Formula; Space group; Case; Functional; Remark; Result
Ga2PAs; R3m; using the In2PAs cell parameters; PBEsol; -; lowest zone-center optical phonon frequency (negative if imaginary) 74.17 1/cm
InAlSb2; R3m; at 1.5 GPa; PBE; -; lowest zone-center optical phonon frequency (negative if imaginary) 37.64 1/cm
HfNBr (hafnium nitride bromide); R-3m; using the HfNCl cell parameters; r2SCAN+rVV10; -; lowest zone-center optical phonon frequency (negative if imaginary) 95.52 1/cm
ScInGaN3; P-3m1; -; PET-OMAD-S (machine-learned potential); -; lowest zone-center optical phonon frequency (negative if imaginary) 71.80 1/cm
SiC7; P-43m; ε_biax = +0.8% in the (001) plane; MEAM (force field); -; lowest zone-center optical phonon frequency (negative if imaginary) 525.1 1/cm
SnCdSc4C2; P-6m2; -; SevenNet-l3i5 (machine-learned potential); -; lowest zone-center optical phonon frequency (negative if imaginary) 52.14 1/cm
AlGa3In2Sb6; P3m1; -; PBE; -; lowest zone-center optical phonon frequency (negative if imaginary) 24.64 1/cm
L12 Cu3Au; Pm-3m; +3% uniaxial deformation along [001], cell otherwise fixed; AM05; -; lowest zone-center optical phonon frequency (negative if imaginary) 121.3 1/cm
AlSc2N3; P-3m1; -; PBEsol; -; "lowest zone-center optical phonon frequency (negative if imaginary) 186.4 1/cm; average ε_∞ 9.373; polarization-averaged long-wavelength refractive index 3.062"
ReTa; Cmmm; +0.5% uniaxial deformation along [010]; LDA; -; lowest zone-center optical phonon frequency (negative if imaginary) 141.9 1/cm
rutile MnF2; P42/mnm; +2.4% biaxial strain in the (001) plane; PW91; not the ground state; lowest zone-center optical phonon frequency (negative if imaginary) -57.05 1/cm
PbMg2P2; P-4m2; -; PBE; -; lowest zone-center optical phonon frequency (negative if imaginary) 74.60 1/cm